| formula | case | functional | remark | result |
|---|---|---|---|---|
| methylated a-SiO₂ (SiOCH model) with 2.8 Si-CH₃ and 1.4 OH per nm² | TiI4 adsorbed on a full inhibitor layer of (dimethylamino)trimethylsilane (bound by SiMe3(NMe2) + H* → SiC3H9* + C2H7N; 0.7 per nm²), slab cell with a surface area of 1.45 nm² | transition-state theory on optB88-vdW//r²SCAN+rVV10 | not checked against measurements; one patch of a glass that a learned potential made; the slab may have a lower form; with estimated vibrations | log10 of the rate constant of molecular desorption in s⁻¹ (250 °C) 10.8; log10 of the rate constant of molecular desorption in s⁻¹ (400 °C) 12.3; log10 of the rate constant of molecular desorption in s⁻¹ (550 °C) 13.2 |
| bare (100) face of TiN | dicarbonyl(methylcyclopentadienyl)(nitrosyl)molybdenum adsorbed on a full inhibitor layer of aniline (bound by aniline → C6H6N* + ½ H2; 4.5 per nm²), slab cell with a surface area of 1.78 nm² | transition-state theory on optB88-vdW//r²SCAN+rVV10 | not checked against measurements; its electronic state is in doubt; with estimated vibrations | log10 of the rate constant of molecular desorption in s⁻¹ (150 °C) 11.8; log10 of the rate constant of molecular desorption in s⁻¹ (250 °C) 13.0 |
| bare Cu(111) | trihydrido(trimethylamine)aluminium adsorbed on a full inhibitor layer of aniline (bound by aniline → C6H6N* + ½ H2; 5.4 per nm²), 1.48 nm² cell | transition-state theory on optB88-vdW//r²SCAN+rVV10 | not checked against measurements; with estimated vibrations | log10 of the rate constant of molecular desorption in s⁻¹ (150 °C) 12.5 |